Simulation summary

trigonal Ga2Al2N3As in P3m1, +3% biaxial strain in the (0001) plane by PET-MAD-S 1.6 (machine-learned potential) (remark: without LO-TO splitting) -> highest zone-center phonon frequency 720 cm-1